{"compound": "pair of neutral Li and Pd atoms in vacuum", "system": "lowest electronic state found, classical scattering by the repulsive part of the potential, by centre-of-mass energy", "method": "scalar-relativistic r²SCAN", "remark": "not checked against measurements", "cross section for momentum transfer at an energy of 100 eV [Å²]": 1.91, "cross section for momentum transfer at an energy of 300 eV [Å²]": 1.02, "cross section for momentum transfer at an energy of 1000 eV [Å²]": 0.449, "cross section for momentum transfer at an energy of 3000 eV [Å²]": 0.179}
{"compound": "AsGa", "space_group": "F-43m, #216", "system": "Cd_Ga at the ISF on the (111) plane, charge -1", "method": "r²SCAN (VASP)", "remark": "not checked against measurements; uncertain by about 0.005 eV from the potential step across the fault", "dopant segregation energy at the site closest to the fault plane, taken from the side of the polar fault with the lower dopant energy, negative values meaning segregation is favored [eV]": -0.035}
{"compound": "model native oxide of Cu: Cu2O(100), bridging OH coverage 5.6 per nm²", "system": "reaction C4H12NOSi* + H2 → C4H13NOSi + H* at a full inhibitor layer of bis(dimethylamino)dimethylsilane (bound by SiMe2(NMe2)2 + H* → SiC4H12N* + C2H7N; 1.4 per nm²), 1.43 nm² cell", "method": "r²SCAN+rVV10", "d(H–Cu) of the new bond in the product [Å]": 1.57}
{"compound": "A-type La2O3", "system": "Ce replacing La", "method": "HSE06", "nearest-neighbour distance d_NN of Ce (neighbour: O), charge +1 [Å]": 2.27, "Ce displacement from the ideal lattice site, charge state +1 [Å]": 0.01, "nearest-neighbour distance d_NN of Ce (neighbour: O), charge 0 [Å]": 2.35, "Ce displacement from the ideal lattice site, charge state 0 [Å]": 0.00, "nearest-neighbour distance d_NN of Ce (neighbour: O), charge -1 [Å]": 2.33, "Ce displacement from the ideal lattice site, charge state -1 [Å]": 0.09}